Calculated properties

LAK run on MgPt2Al (P4/mmm) finished: density of states within about 0.2 eV of the Fermi energy = 0.264 states/eV per atom, mean Fermi speed = 7.831 10⁵ m/s
DFT-r2SCAN run on Tl2CuNiCl6 (P-3m1) finished: density of states within about 0.2 eV of the Fermi energy = 0.463 states/eV per atom, largest atomic spin magnetic moment = 1.568 μB
DFT-PBEsol run on Ru2Co3Pd2 (C2/m) finished: density of states within about 0.2 eV of the Fermi energy = 1.326 states/eV per atom, spin polarisation in the vicinity of the Fermi level = -18.01 %, largest atomic spin magnetic moment = 1.704 μB
vdW-DF-C09 run on Nb7Mo (P4/mmm), -0.75% biaxial strain in the (110) plane finished: density of states within about 0.2 eV of the Fermi energy = 1.272 states/eV per atom
DFT (LDA) run on YAg4In (Cmmm) finished: density of states within about 0.2 eV of the Fermi energy = 0.463 states/eV per atom
GW (G0W0 from PBEsol) run on L10 TiRh, -2% biaxial strain in the (001) plane finished: density of states within about 0.2 eV of the Fermi energy = 1.008 states/eV per atom, mean Fermi speed = 3.924 10⁵ m/s
DFT-HSE06 run on NiPtSi2 (Pmn21) finished: density of states within about 0.2 eV of the Fermi energy = 0.230 states/eV per atom
DFT-r2SCAN run on Ta4RhNi (I422), on the lattice of Ta4RhSn finished: density of states within about 0.2 eV of the Fermi energy = 0.916 states/eV per atom, G_VRH = 53.04 GPa, Young's modulus E in the Hill approximation = 141.4 GPa, c11 = 222.3 GPa, c12 = 137.7 GPa, c13 = 71.52 GPa
LDA (VWN) run on 1T-TaTe2 (P-3m1) finished: density of states within about 0.2 eV of the Fermi energy = 0.623 states/eV per atom, mean Fermi speed = 4.889 10⁵ m/s
DFT-PBEsol run on Hf2Ir2Zn (P4/mbm), on the lattice of Hf2Co2Zn finished: density of states within about 0.2 eV of the Fermi energy = 0.648 states/eV per atom
DFT-PBEsol run on FePt4Ni4 (I4/mmm) finished: density of states within about 0.2 eV of the Fermi energy = 0.960 states/eV per atom, spin polarisation in the vicinity of the Fermi level = -26.56 %, largest atomic spin magnetic moment = 2.964 μB
WC run on Cd6Si2NF (Fm-3m), on the lattice of Ca6Si2NF finished: density of states within about 0.2 eV of the Fermi energy = 0.432 states/eV per atom
DFT-r2SCAN run on WP (I4_1/amd) finished: density of states within about 0.2 eV of the Fermi energy = 0.510 states/eV per atom
DFT-HSE06 run on IrCo4Ni3 (P3m1) finished: density of states within about 0.2 eV of the Fermi energy = 0.347 states/eV per atom, spin polarisation in the vicinity of the Fermi level = -15.01 %, largest atomic spin magnetic moment = 2.208 μB
rSCAN run on Co2AlGe (Fm-3m) finished: density of states within about 0.2 eV of the Fermi energy = 0.270 states/eV per atom, mean Fermi speed = 7.136 10⁵ m/s, spin polarisation in the vicinity of the Fermi level = 45.42 %, largest atomic spin magnetic moment = 0.777 μB
vdW-DF3-opt1 run on TiIrCuIn (F-43m), -0.8% biaxial strain in the (111) plane finished: density of states within about 0.2 eV of the Fermi energy = 0.842 states/eV per atom, mean Fermi speed = 2.889 10⁵ m/s